Computed values

| crystal | symmetry | case | functional | remark | result |
|---|---|---|---|---|---|
| Cu2Al3 | P-3m1 | interstitial Al | RPBE + transition-state theory with r2SCAN vibrations | the same calculation in r2SCAN missed its lab check on diffusion in compounds | lg D of the migrating defect in the [001] direction (c axis), D in cm² s⁻¹, 300 °C -6.0 |
| the reaction Co(CO)3(NO)(g) + HCHO(g) → Co(s) + CO2(g) + 3 CO(g) + H2(g) + 1/2 N2(g) | - | - | optB88-vdW//rev-vdW-DF2 | this method missed its lab check, putting depositions too far uphill | ΔE<sub>elec</sub> of reaction 0.04 eV; ΔG<sub>rxn</sub> (200 °C, each gas at 1 bar) -2.38 eV; ΔG<sub>rxn</sub> (300 °C, each gas at 1 bar) -2.82 eV; ΔG<sub>rxn</sub> (400 °C, each gas at 1 bar) -3.26 eV |